First-principles data

[SCAN] Na2SrSbH in P4/mmm: average volume per atom = 23.7 Å^3/atom
[DFT (PBEsol)] Mg₅ZnSe₆ (magnesium zinc selenide) in Cm: average volume per atom = 25.5 Å^3/atom
[PET-OMat-S (machine-learned potential)] BeZn₄S₃Te₂ in R3m, -2% biaxial strain in the (10-10) plane: average volume per atom = 22.1 Å^3/atom
[DFT (LDA)] ordered Na₁.₂₅Li₀.₇₅O in P4̄3m: average volume per atom = 11.4 Å^3/atom
[rVV10] Ge2SSe3 in Cm, -1.2% biaxial strain in the (001) plane: average volume per atom = 28.0 Å^3/atom
[DFT (LDA)] ordered Si₀.₅Sn₀.₅ in P6̄m2, at 1 GPa: average volume per atom = 25.8 Å^3/atom
[SG4] InGeSb in R-3m: average volume per atom = 30.4 Å^3/atom
[r2SCAN+SOC] CsK2Cu3As2 in R-3m, at 2 GPa: average volume per atom = 24.4 Å^3/atom